Task: estimate the r²SCAN molecular dynamics result for the recoil ejection of Cl from the surface of Cl/Si(100) at a coverage of 5.1 nm⁻² (substrate initially bare with p(2×2) buckled dimers) (5.105 eV Cl recoil perpendicular to and away from the surface, outermost site, 1 Cl–Si surface bond, cell area 1.18 nm², 0 K, one run).
Answer: change in potential energy ΔU at t = 10.13 fs 0.95 eV, change in potential energy ΔU at t = 22.49 fs 2.15 eV, change in potential energy ΔU at t = 37.92 fs 3.17 eV, change in potential energy ΔU at t = 58.24 fs 3.93 eV, change in potential energy ΔU at t = 82.09 fs 4.16 eV and change in potential energy ΔU at t = 113.89 fs 4.33 eV

Q: What does r²SCAN molecular dynamics give for one impact of a neutral 6.8 eV Xe atom on bare Pt(111) (incident at 30° from the normal, on a line that passes 0.61 Å from Pt at the top and 0.42 Å from Pt 2.3 Å below the top, slab at 0 K, depths below the host's highest atom, negative above it) (remark: one trajectory, not a mean)?
A: The change in potential energy ΔU at t = 118.7 fs is 4.31 eV, the change in potential energy ΔU at t = 160.2 fs is 2.83 eV, the change in potential energy ΔU at t = 196.2 fs is 2.66 eV, the change in potential energy ΔU at t = 232.2 fs is 3.09 eV, the change in potential energy ΔU at t = 268.2 fs is 2.98 eV and the change in potential energy ΔU at t = 304.2 fs is 2.50 eV.

Q: What does r²SCAN molecular dynamics give for the recoil ejection of O from the surface of SiO2(101) (α-cristobalite) with a surface Cl density of 4.9 nm⁻² (outward normal impulse on the oxygen atom, bound to the surface via 2 silicon neighbors and recessed 1.87 Å from the highest atom, recoil energy 11.28 eV, one trajectory in a 1.63 nm² cell at 0 K)?
A: The change in potential energy ΔU at t = 90.35 fs is 9.17 eV, the change in potential energy ΔU at t = 117.35 fs is 9.16 eV and the change in potential energy ΔU at t = 141.35 fs is 9.46 eV.

Q: What does r²SCAN molecular dynamics give for one impact of a neutral 25 eV He atom on W(100) without adsorbates (incident along the normal, on a line that passes 0.35 Å from W 1.5 Å below the top and 1.87 Å from W 3.1 Å below the top, slab at 0 K, depths below the host's highest atom, negative above it) (remark: one trajectory, not a mean)?
A: The change in potential energy ΔU at t = 0.4 fs is 0.11 eV, the change in potential energy ΔU at t = 2.3 fs is 0.36 eV, the change in potential energy ΔU at t = 4.1 fs is 0.98 eV, the change in potential energy ΔU at t = 6.1 fs is 2.22 eV, the change in potential energy ΔU at t = 8.1 fs is 3.93 eV and the change in potential energy ΔU at t = 10.2 fs is 15.04 eV.